orthorhombic Co4Ir5 [#71] / r²SCAN / net magnetic moment μ 0.00 μ_B/atom
cubic NaSr3 [#221] / r²SCAN (remark: the magnetic order is undecided) / net magnetic moment μ 0.08 μ_B/atom
orthorhombic Ba2Al3Si [#25] / r²SCAN / net magnetic moment μ 0.00 μ_B/atom
rhombohedral Fe4Co3 [#166] / r²SCAN / net magnetic moment μ 2.37 μ_B/atom
SrPdAl4 [Pmma] / r²SCAN / net magnetic moment μ 0.00 μ_B/atom
cubic Sr4SiAs4 [#218] / r2SCAN+rVV10 / net magnetic moment μ 0.00 μ_B/atom
orthorhombic Sc2ZrO5 [#36] / r²SCAN / net magnetic moment μ 0.00 μ_B/atom
monoclinic LaYO2(O2) [#11] / HSE / net magnetic moment μ 0.00 μ_B/atom
rhombohedral BiScS2 [#166] / r2SCAN+rVV10 / net magnetic moment μ 0.00 μ_B/atom
orthorhombic BaPd2Sn [#62] / r²SCAN / net magnetic moment μ 0.00 μ_B/atom
monoclinic IrAs3O9 [#15] / r²SCAN / net magnetic moment μ 0.00 μ_B/atom
Pb2P2Se6 [P21/c] / r2SCAN+rVV10 / net magnetic moment μ 0.00 μ_B/atom
tetragonal Tl2SeBr4Cl2 [#139] / HSEsol / net magnetic moment μ 0.00 μ_B/atom
triclinic Li2W2O7 [#2] / HSE / net magnetic moment μ 0.00 μ_B/atom
hexagonal HfCuSn [#186] / r²SCAN / net magnetic moment μ 0.00 μ_B/atom
Ta6Co7 mu phase / r2SCAN+rVV10 / net magnetic moment μ 0.00 μ_B/atom
α-V2O5 / HSEsol / net magnetic moment μ 0.00 μ_B/atom
orthorhombic Na3MoO4 [#31] / r2SCAN+U (remark: the magnetic order is undecided) / net magnetic moment μ 0.12 μ_B/atom
orthorhombic Rb2CuSb [#63] / r²SCAN / net magnetic moment μ 0.00 μ_B/atom
monoclinic Pb2Ti3O8 [#12] / r2SCAN+rVV10 / net magnetic moment μ 0.00 μ_B/atom
tetragonal Na3Tl [#139] / r²SCAN / net magnetic moment μ 0.00 μ_B/atom
hexagonal ZrTaPt6 [#194] / r²SCAN / net magnetic moment μ 0.00 μ_B/atom
hexagonal Rb3SeS2 [#189] / r2SCAN+rVV10 / net magnetic moment μ 0.00 μ_B/atom
Ca2HoMoO6 [P21/c] / r²SCAN (remark: 4f moments left out; the magnetic order is undecided) / net magnetic moment μ 0.10 μ_B/atom
tetragonal Ru2Al3 [#139] / r²SCAN / net magnetic moment μ 0.00 μ_B/atom
CaCu2SiTe3S [Cm] / r2SCAN+rVV10 / net magnetic moment μ 0.00 μ_B/atom
cubic Ba2LuSbO6 [#225] / r2SCANh / net magnetic moment μ 0.00 μ_B/atom
orthorhombic Ba3InAs3 [#62] / r2SCAN+rVV10 / net magnetic moment μ 0.00 μ_B/atom
AcHgIn [C2/m] / r²SCAN / net magnetic moment μ 0.00 μ_B/atom
orthorhombic SrPd3O6 [#65] / r2SCANh / net magnetic moment μ 0.00 μ_B/atom
Cu2HgSnTeS3 [Cm] / r2SCAN+rVV10 / net magnetic moment μ 0.00 μ_B/atom
rhombohedral TlAg6F12 [#148] / r²SCAN / net magnetic moment μ 0.16 μ_B/atom